Computed values

Formula, Space group, Case, Theory, Remark, Substitution energy [eV]
AgPd2Ca2, "C2/m, #12", "substitutional Cd impurity at the Ag site, 1-in-6 replacement", r2SCAN meta-GGA, -, -0.33
cubic antiperovskite Ca3GeO, -, "substitutional S impurity at the O site, 1-in-8 replacement", DFT (PBEsol), -, 3.75
orthorhombic MgGeN2, Pna21, "Au substituting for Mg, 1 in 8", r2SCAN meta-GGA, -, 5.67
CaOBr, -, "substitutional Se impurity at the Br site in a sheet, 1-in-8 replacement", DFT (PBEsol), -, 2.92
In4NP2As, "Pm, #6", "substitutional Se impurity at the As site, 1-in-4 replacement", GAM, doubtful: it includes the strain energy of another functional's geometry, -0.92
ordered Hf1.5Zr0.5Rh, "P4mm, #99", "substitutional W impurity at the Zr site, 1-in-4 replacement", r²SCAN+SOC, -, 1.18
SnZn3Pt4Ca2, "P-4m2, #115", "substitutional Al impurity at the Zn site (5-fold site), 1-in-12 replacement", r2SCAN meta-GGA, -, -1.19
MgRuAs, P4/nmm, "Co substituting for Ru, 1 in 8", PET-OMat-S (machine-learned potential), -, 0.20
Sn2CdBeAs4, "I-42m, #121", "substitutional Li impurity at the Be site, 1-in-5 replacement", MACE-MPA-0 (machine-learned potential), -, -0.33
rock-salt tantalum monocarbide, "Fm-3m, #225", "substitutional Na impurity at the Ta site, 1-in-27 replacement", DFT-LDA, doubtful, 3.31
hafnium triselenide (HfSe3), "P21/m, #11", "substitutional Lu impurity at the Hf site, 1-in-8 replacement", vdW-DF-cx, doubtful: it includes the strain energy of another functional's geometry, 0.04
ordered HfS0.6SeTe0.4, "P3m1, #156", "substitutional I impurity at the Se site (site 2 of 5), 1-in-15 replacement", PET-OMat-S (machine-learned potential), doubtful: it includes the strain energy of another functional's geometry, 0.62
Mo3TiSi2C6, "P3m1, #156", "substitutional Zr impurity at the Ti site, 1-in-4 replacement", r2SCAN meta-GGA, -, 0.55
GdB4, P4/mbm, "Ga substituting for B (site 3 of 3), 1 in 32", DFT (PBEsol), -, 2.94
niobium diselenide (NbSe2), "P63/mmc, #194", "substitutional Ir impurity at the Nb site (site 2 of 2), 1-in-12 replacement", vdW-DF-cx, doubtful: it includes the strain energy of another functional's geometry, 2.22
Au2MgCaBa, "I-4m2, #119", "substitutional Ag impurity at the Mg site, 1-in-5 replacement", vdW-DF2, -, -0.38